Simulation summary

compound & symmetry & theory & result \\
\hline
CrRu2Sn & R-3m & PBEsol+SOC & DOS within ~0.4 eV of EF 0.522 states/eV per atom; highest spin magnetic moment among all atomic sites 2.307 μ_B; largest orbital moment magnitude on any atom 0.005 μ_B \\
Al4P3N & Pm-3m & HISS & DOS within ~0.4 eV of EF 0.159 states/eV per atom; Voigt–Reuss–Hill shear modulus 92.87 GPa; VRH Young's modulus 228.5 GPa; highest Γ-point phonon frequency of the simulation cell 412.4 cm⁻¹; ν_VRH 0.230; polycrystalline longitudinal sound velocity 9.117 km s⁻¹ \\
Sc2ZrZnC & P4/mmm & HSE03 & DOS within ~0.4 eV of EF 0.541 states/eV per atom; highest Γ-point phonon frequency of the simulation cell 570.6 cm⁻¹ \\
Zr6NiIn2 & P-62m & DFT (PBEsol) & DOS within ~0.4 eV of EF 1.148 states/eV per atom \\